compound & symmetry & case & theory & remark & ¹⁷⁷Hf isotropic hyperfine parameter a$_{iso}$ [MHz] & axial hyperfine constant b of hafnium-177 with A∥ = a + 2b [MHz] \\
\hline
monoclinic HfO2 & P21/c & interstitial Fe, charge +2, spin 2, about Ci symmetry, nucleus: Hf with 7 O at 2.03 to 2.24 Å, 3.79 Å from the atom with the most spin, mean of 2 alike & r2SCAN on HSE06 geometries & hardly checked against measurements for such a metal; the isotropic part lacks core polarization & 1.67 & 0.23 \\